Sc3TiZn4 (space group P4/mmm) by DFT (r2SCAN) => energy of formation -0.4 eV/atom
Sc8IrIn2 (space group Immm, no. 71) by DFT (r2SCAN) => energy of formation -0.5 eV/atom